PET-OMat-S (machine-learned potential) predicts that cadmium replacing scandium (Cd_Sc) in rock-salt ScN [Fm-3m] (on 1 of 27 sublattice sites) has a substitution energy of 6.00 eV.